DFT results

Calculations on N-decorated O vacancy near the interface of amorphous SiO2 on amorphous InGaZnO4 (interface model 2) (2.3 Å into the a-InGaZnO4 from interface 1) with r2SCAN (remark: one site in one model; the glass itself may hold the carrier; the defect moves or rebonds away from this site; includes a wider rearrangement of the stack; an unsure charge correction; the same calculation in HSE06 missed its lab check) yield a +5/+1 trap level above the valence band edge of amorphous InGaZnO4 of 0.93 eV.
With HSE06, we obtain for a vacant O site with 2 N occupying 2 adjacent O sites, near the amorphous Al2O3/amorphous InGaZnO4 interface (0.6 Å into the a-Al2O3 from interface 1) (remark: one site in one model; one charge is only metastable; involves a charge at which two N have bonded as N2 or its anion; a nearby site is lower; a lower state of another sort isn't counted; the defect moves or rebonds away from this site; includes a wider rearrangement of the stack; an unsure charge correction; this method missed its lab check) a +5/+4 trap level above the valence band edge of amorphous InGaZnO4 of 2.65 eV.
With HISS, we obtain for C_O point defect close to the interface of amorphous HfO2 on amorphous InGaZnO4 (3.1 Å into the a-InGaZnO4 from interface 1) (remark: one site in one model; one charge is only metastable; the glass itself may hold the carrier; includes a wider rearrangement of the stack; its depth differs with its charge; the same calculation in HSE06 missed its lab check) a +4/+3 trap level above the valence band edge of amorphous InGaZnO4 of 3.76 eV and a +2/-2 trap level above the valence band edge of amorphous InGaZnO4 of 4.17 eV.